formula; symmetry; case; theory; V/N [Å³ per atom]
ordered Hf₀.₇₅Zr₀.₂₅O₂; C2/m; -3% biaxial strain in the (001) plane; DFT-LDA; 11.9